Formula & Case & Theory & Remark & E$_{seg}$ at the most stable segregation site, relative to a substitutional site in bulk MoSi$_{2}$ (negative if bound) [eV] \\
\hline
Cl substituting for Mo at the coincidence interface of tetragonal MoSi2(110) with N-terminated TiN(111) & one solute atom per 0.71 nm², matched at 4:9 surface cells, rotated by 0.1°, TiN strained by 0.9% and 0.6% & RPBE & not checked against measurements; an idealized interface, with no sites tried inside the TiN; the solute relaxes over 1 Å off that site & -4.55 \\
Si substitution for Mo at the (112)[1$\bar{1}$0] symmetric tilt GB in C11b-type MoSi$_{2}$ & interface area per antisite atom A = 0.82 nm² & RPBE & not checked against measurements; the antisite atom relaxes over 1 Å off that site & -2.52 \\